Simulation summary

| crystal | case | method | remark | core-level Ir 4f7/2 binding energy (from the Fermi level, calibrated to one measured line) [eV] | core-level Ir 4f7/2 binding-energy shift (relative to the substrate's own line) [eV] | initial-state part of the Ir 4f7/2 shift (relative to the substrate's own line) [eV] | final-state (screening) part of the Ir 4f7/2 shift (relative to the substrate's own line) [eV] |
|---|---|---|---|---|---|---|---|
| adsorbate-free Ir (111) facet | surface Ir atom (bonded to H and 9 Ir; level with the adsorbate-free surface's top heavy atom; one of 2 alike) beside reacted SiH3Cl (split into ClSi (on Ir) and 3 × H (on Ir)), adsorbate coverage of 0.98 per nm² | r2SCAN ΔSCF on r2SCAN+rVV10 geometries | its lab check passed, but had no case like this; other products may be lower | 60.35 | -0.46 | -0.47 | 0.01 |